Calculated properties

amorphous InGaZnO4 (cooled at 3 K/ps), O atom (bonded to 1 In and 2 Ga; to 1 In, 2 Ga and 1 Zn without the defect; 3.44 Å from the defect) at interstitial H (charge -1; as H on metal; nearest metals Ga at 1.7 Å, Zn at 1.8 Å, Ga at 2.5 Å, In at 2.9 Å and In at 3.2 Å); HSE06 on r2SCAN geometries (remark: such values missed their lab check; a learned potential made the glass; usually not the lowest form at this charge); ¹⁷O quadrupole coupling constant (C_Q): 4.65 MHz
amorphous In-Ga oxide (In:Ga = 3:1), O atom (bonded to 4 In at 2.15 to 2.38 Å), defect-free, quenched sample 1; HSE06 on r2SCAN geometries (remark: such values missed their lab check; a learned potential made the glass); ¹⁷O quadrupole coupling constant (C_Q): 1.85 MHz
amorphous In-Ga-Zn oxide (In:Ga:Zn = 5:1:3), O atom (bonded to 2 In and 2 Zn; 2.83 Å from the defect) at an O vacancy holding two H (charge +2; as one H on metal and a hydroxyl; the missing O was bonded to 3 In and 1 Ga; nearest metals Ga at 1.8 Å, In at 2.3 Å, In at 2.3 Å, In at 2.3 Å and In at 3.5 Å); LAK on r2SCAN geometries (remark: such values missed their lab check; a learned potential made the glass); ¹⁷O quadrupole coupling constant (C_Q): 2.43 MHz
amorphous In-Ga-Zn-O (In:Ga:Zn = 3:1:1), O atom (of a hydroxyl; neighbours In at 2.25 Å (which has 6 O), In at 2.37 Å (6 O); H at 0.968 Å; 0.97 Å from the defect) at interstitial H (charge -1; as a hydroxyl; nearest metals In at 2.7 Å, In at 2.7 Å, In at 3.0 Å, In at 3.3 Å and In at 3.5 Å); r2SCAN meta-GGA (remark: such values missed their lab check; a learned potential made the glass; it may ionize in a larger cell; metals trap two of the electrons, and in HSE06 such forms are almost never as stable as charge +1; the sign means little, as η is near 1); ¹⁷O quadrupole coupling constant (C_Q): 7.26 MHz; η (EFG): 0.79